tetragonal copper iron selenide (space group P4̄m2, no. 115) was studied in DFT-r2SCAN, where its net magnetization equals 0.0 Bohr magnetons per atom.
orthorhombic silver aluminum oxide (space group Pna2₁, no. 33) was studied in r²SCAN+rVV10, where its net magnetization equals 0.0 Bohr magnetons per atom.
Within DFT-r2SCAN, orthorhombic Al₂Si₃C₂ (space group Imma, no. 74) is found to have a net magnetization of 0.0 Bohr magnetons per atom.
Within rev-vdW-DF2, rhombohedral TlBiO₂ (space group R3m, no. 160) is found to have a net magnetization of 0.0 Bohr magnetons per atom.
Within r²SCAN+rVV10, tetragonal scheelite bismuth orthovanadate is found to have a net magnetization of 0.0 Bohr magnetons per atom.
Within DFT-r2SCAN, tetragonal Ba₂Gd₂O₅ (space group P4mm, no. 99) is found to have a net magnetization of 0.0 Bohr magnetons per atom.
Within DFT-r2SCAN, trigonal MgBe₁₃Te₁₄ (space group P3, no. 143) is found to have a net magnetization of 0.0 Bohr magnetons per atom.
tetragonal Sc₅CN₄ (space group I4/m, no. 87) was studied in DFT-r2SCAN, where its net magnetization equals 0.0 Bohr magnetons per atom.
tetragonal Sr₆PbFe₄O₁₀Cl₆ (space group P4̄m2, no. 115) was studied in r²SCAN+U, where its net magnetization equals 0.0 Bohr magnetons per atom.
trigonal ZnGaNOF₆ (space group P3, no. 143) was studied in HSE06+D3, where its net magnetization equals 0.0 Bohr magnetons per atom.
rhombohedral DyGa₃ (space group R3̄m, no. 166) was studied in DFT-r2SCAN (remark: 4f moments left out), where its net magnetization equals 0.0 Bohr magnetons per atom.
rhombohedral NbNS (space group R3̄m, no. 166) was studied in DFT-HSE06, where its net magnetization equals 0.0 Bohr magnetons per atom.
Within DFT-r2SCAN, rhombohedral Ag₃In₂O₄ (space group R3̄m, no. 166) is found to have a net magnetization of 0.0 Bohr magnetons per atom.
Within r²SCAN+rVV10, InGa2As3 (space group I-4m2) is found to have a net magnetization of 0.0 Bohr magnetons per atom.
Within r²SCAN+rVV10, orthorhombic K₂AgAu₂ (space group Imm2, no. 44) is found to have a net magnetization of 0.0 Bohr magnetons per atom.
Within HSEsol, triclinic BeGa₄Se₇ (space group P1, no. 1) is found to have a net magnetization of 0.0 Bohr magnetons per atom.